HSE06@PBE run on Ga5InP6 in No. 8, +2.4% shear strain between [100] and [001] finished: computed smallest direct gap = 1.803 eV